DFT results

Task: estimate the HSE06 result for Ga$_4$AlAs$_2$Sb$_3$ (space group Imm2).
Answer: calculated energy band gap 0.77 eV